As measured, unstrained Cu2ZnGeS4 (stannite, I-42m) has a band gap of 2.25 eV (300 K, direct).
Q: What does DFT-HSE06 give for stannite CZGeS (I$\bar{4}$2m) ([001], [100] shear strain component = +1.5%)?
A: The calculated smallest direct gap is 1.684 eV and the median energy of the optical transitions is 6.391 eV.

Q: What does evGW0@r2SCAN give for Br7 Ga1 Se1 (Pc)?
A: The calculated smallest direct gap is 4.354 eV.